compound	space group	case	theory	remark	result
Ge1 Si1	P3m1	-	LDA	-	V/N 20.7 Å^3/atom
In2Ga2Se3Te	P3m1	-4.5% biaxial strain in the (0001) plane	HSE	doubtful: the step to a band edge, which was taken from another method's bands, may not hold here	calculated minimum direct energy gap 0.553 eV
Pb3Hg2S5	C2/m	-	MACE-MPA-0 (machine-learned potential)	-	E_form -0.30 eV/atom
Cd1 Hg1 S2	P-4m2	-	CHGNet 0.3.0+D3(BJ) (machine-learned potential)	without LO-TO splitting	top zone-centre optical mode 319 cm^-1